DFT results

compound  system  method  remark  vacuum level difference between the polar faces (positive minus negative) [eV]
5-cation-layer unsupported (011) slab of polar Pmn2_1 HfO₂  3.4 × 5.1 × 3.8 Å cell setting, +1.5% equibiaxial strain, adsorbate-free  LDA on r2SCAN+rVV10 geometries  not checked against measurements; it may have no barrier to the lower form; only metastable  0.00
a free-standing (100) film of 6 cation layers cut from polar orthorhombic (Pca21) Hf0.5Zr0.5O2  polar axis c, Hf and Zr in alternate planes, with 1 × (3 O replaced by 2 N) on each face per 26 Å² cell  r2SCAN on r2SCAN+rVV10 geometries  not checked against measurements  -0.14